{"compound": "bare Rh(111) slab", "system": "C atom (in CH3In; bonded to 3 H and In) of reacted InMe3 (split into CH3In (on Rh) and 2 × CH3 (on Rh)), adsorbate coverage of 1.01 per nm²", "method": "r2SCAN ΔSCF on r2SCAN+rVV10 geometries", "remark": "not checked against measurements; other products may be lower; a charge-transfer final state, so the main line may lie higher", "EB(C 1s) + Φ(adsorbate-free surface) − EB(C 1s, C bonded to 3 H and In in gas-phase InMe3) [eV]": -0.50, "final-state (screening) part of the C 1s shift (relative to C bonded to 3 H and In in gaseous InMe3, after adding the adsorbate-free surface's work function) [eV]": -2.05}
{"compound": "aqueous-phase scission of the silicon–germanium bond in SiH2(GeH3)-GeH3 (a molecular model for SiGe) by the H2F3⁻ ion", "system": "3 additional explicit H₂O, etchant at 1 mol L⁻¹, associative reaction path", "method": "ωB97M-V/SMD//B3LYP-D4", "remark": "this method missed its lab check", "reactant complex (RC) electronic energy relative to infinitely separated reactants [kJ mol⁻¹]": -25.6, "ΔEel(separated reactants → TS1, Si–F formation + 2 H transfers) [kJ mol⁻¹]": 10.1, "electronic energy of formation of the first intermediate (adduct) from the isolated reactants [kJ mol⁻¹]": -1.7, "electronic energy of the bond-cleaved second intermediate (new substituent at the center) measured from the reactants at infinite separation [kJ mol⁻¹]": 24.0, "relative electronic energy of TS3 (transfer of 4 H, separated reactants = 0) [kJ mol⁻¹]": 43.0, "electronic energy of the product complex relative to the isolated reactants [kJ mol⁻¹]": -101.4}